Computed values

With MACE-MPA-0 (machine-learned potential), we obtain for SrPd2AsP3 (Imm2) (remark: doubtful: the cell and its end members may not have kept one structure) an energy of mixing from SrPd2P4 and SrPd2As4 in the I4/mmm structure of 0.378 meV/atom.